α-cristobalite SiO2(101) with 4.9 single silanols per nm², band of the antisymmetric N-C stretch of CH3 bonded to N (2 modes per cell) at the reacting site after the step Al-O-H* + Hf(NMe2)4 → Al-O-Hf(NMe2)3* + HNMe2 (earlier: AlMe3 monomer binds at O-H and loses Me as CH4, then H2O replaces the grafted group's Me with OH, releasing CH4 (twice)), 1.6 nm² cell by r2SCAN+rVV10 (remark: such values missed their lab check in r2SCAN+rVV10; the product may have lower forms) -> harmonic freq. (intensity-weighted avg.) 1164 cm-1, ω_harm (D in place of H) 1159 cm-1